According to LAK on r²SCAN geometries, a Zn atom (bonded to 4 O; 3.21 Å from the defect) at an O vacancy holding one H (charge -1; as H on metal; the missing O was bonded to 1 Ga and 2 Zn; nearest metals Ga at 1.8 Å, Zn at 2.0 Å, Zn at 2.6 Å, Zn at 3.2 Å and Zn at 3.7 Å) in amorphous In-Ga-Zn oxide (In:Ga:Zn = 1:1:2) (remark: such values missed their lab check; a learned potential made the glass; it may ionize in a larger cell; metals trap two of the electrons, and in HSE06 such forms are almost never as stable as charge +1; includes a lasting rearrangement of the glass) has a ⁶⁷Zn quadrupole coupling constant (C_Q) of 16.3 MHz.
According to LAK on r²SCAN geometries, a Zn atom (bonded to 4 O at 1.90 to 2.02 Å) in non-crystalline Ga-Zn oxide of metal composition Ga:Zn = 1:5 (undefected host, quenched structure no. 2) (remark: such values missed their lab check; a learned potential made the glass) has a ⁶⁷Zn quadrupole coupling constant (C_Q) of -13.4 MHz.
At the r2SCAN meta-GGA level, a Zn atom (bonded to 3 O; to 4 O without the defect; 2.12 Å from the defect) at an O vacancy (charge 0; the missing O was bonded to 2 Ga and 2 Zn; nearest metals Ga at 1.4 Å, Ga at 1.6 Å, Zn at 2.1 Å, Zn at 2.5 Å and Zn at 3.3 Å) in In-Ga-Zn oxide (amorphous, 1:3:6 metal atomic ratio) (remark: such values missed their lab check; a learned potential made the glass) shows a ⁶⁷Zn quadrupole coupling constant (C_Q) of 35.8 MHz and a quadrupole asymmetry parameter η of 0.54.
According to LAK on r²SCAN geometries, a Zn atom (bonded to 5 O at 2.01 to 2.28 Å) in In-Ga-Zn oxide (amorphous, 2:2:1 metal atomic ratio) (undefected host, quenched structure no. 2) (remark: such values missed their lab check; a learned potential made the glass) has a ⁶⁷Zn quadrupole coupling constant (C_Q) of -14.7 MHz.
At the r2SCAN meta-GGA level, a Zn atom (bonded to 4 O; 3.24 Å from the defect) at an O vacancy holding one H (charge -1; as H on metal; the missing O was bonded to 2 Ga and 1 Zn; nearest metals Ga at 1.6 Å, Zn at 1.6 Å, Ga at 1.9 Å, Zn at 3.6 Å and Ga at 3.8 Å) in amorphous-phase InGaZnO4 (remark: such values missed their lab check; a learned potential made the glass; metals trap two of the electrons, and in HSE06 such forms are almost never as stable as charge +1; includes a lasting rearrangement of the glass) shows a ⁶⁷Zn quadrupole coupling constant (C_Q) of 30.1 MHz and a quadrupole asymmetry parameter η of 0.25.
According to LAK on r²SCAN geometries, a Zn atom (with a share of the trapped electrons; neighbours O at 1.92 and 1.97 Å; nearest metal Zn at 2.39 Å; 1.49 Å from the defect) at an O vacancy (charge 0; the missing O was bonded to 4 Zn; nearest metals Zn at 1.5 Å, Zn at 1.8 Å, Zn at 1.9 Å, Zn at 2.8 Å and Zn at 3.3 Å) in In-Ga-Zn oxide (amorphous, 1:1:4 metal atomic ratio) (remark: such values missed their lab check; a learned potential made the glass) has a ⁶⁷Zn quadrupole coupling constant (C_Q) of 37.6 MHz and a quadrupole asymmetry parameter η of 0.63.
At the r2SCAN meta-GGA level, a Zn atom (neighbours O at 1.97, 1.99, 2.00 and 2.05 Å; nearest metal Zn at 2.96 Å; 3.71 Å from the defect) at an O vacancy (charge +2; the missing O was bonded to 3 In and 1 Zn; nearest metals Zn at 1.7 Å, In at 2.6 Å, In at 2.7 Å, In at 2.8 Å and Zn at 3.2 Å) in amorphous In-Zn oxide (In:Zn = 1:3) (remark: such values missed their lab check; a learned potential made the glass; includes a lasting rearrangement of the glass) shows a ⁶⁷Zn quadrupole coupling constant (C_Q) of -18.2 MHz and a quadrupole asymmetry parameter η of 0.76.
At the LAK on r²SCAN geometries level, a Zn atom (neighbours O at 1.89, 1.93 and 2.08 Å; H at 1.72 Å; nearest metal In at 2.93 Å; 1.72 Å from the defect) at an O vacancy holding two H (charge +2; as one H on metal and a hydroxyl; the missing O was bonded to 3 In and 1 Zn; nearest metals Zn at 1.8 Å, In at 2.1 Å, In at 2.4 Å, In at 2.4 Å and Ga at 3.8 Å) in In-Ga-Zn oxide (amorphous, 2:1:1 metal atomic ratio) (remark: such values missed their lab check; a learned potential made the glass) shows a ⁶⁷Zn quadrupole coupling constant (C_Q) of -27.7 MHz and a quadrupole asymmetry parameter η of 0.60.
At the LAK on r²SCAN geometries level, a Zn atom (bonded to 4 O; to 5 O without the defect; 2.31 Å from the defect) at an O vacancy holding one H (charge -1; as H on metal; the missing O was bonded to 3 In and 1 Zn; nearest metals In at 2.2 Å, In at 2.2 Å, Zn at 2.3 Å, In at 2.3 Å and Ga at 3.2 Å) in In-Ga-Zn oxide (amorphous, 4:2:3 metal atomic ratio) (remark: such values missed their lab check; a learned potential made the glass; it may ionize in a larger cell; metals trap two of the electrons, and in HSE06 such forms are almost never as stable as charge +1) shows a ⁶⁷Zn quadrupole coupling constant (C_Q) of -22.3 MHz.
At the HSE06 on r²SCAN geometries level, a Zn atom (bonded to 4 O; 3.34 Å from the defect) at an O vacancy holding one H (charge -1; as H on metal; the missing O was bonded to 1 In, 2 Ga and 1 Zn; nearest metals Ga at 1.3 Å, In at 1.7 Å, Zn at 2.7 Å, Ga at 3.1 Å and Zn at 3.3 Å) in In-Ga-Zn oxide (amorphous, 2:1:3 metal atomic ratio) (remark: such values missed their lab check; a learned potential made the glass; metals trap two of the electrons, and in HSE06 such forms are almost never as stable as charge +1) shows a ⁶⁷Zn quadrupole coupling constant (C_Q) of 16.7 MHz.
According to LAK on r²SCAN geometries, a Zn atom (bonded to 4 O; 3.66 Å from the defect) at an O vacancy holding one H (charge -1; as H on metal; the missing O was bonded to 3 In; nearest metals In at 1.9 Å, In at 2.2 Å, In at 2.4 Å, In at 2.5 Å and Ga at 3.6 Å) in In-Ga-Zn oxide (amorphous, 5:1:6 metal atomic ratio) (remark: such values missed their lab check; a learned potential made the glass; it may ionize in a larger cell; metals trap two of the electrons, and in HSE06 such forms are almost never as stable as charge +1; includes a lasting rearrangement of the glass) has a ⁶⁷Zn quadrupole coupling constant (C_Q) of 14.8 MHz.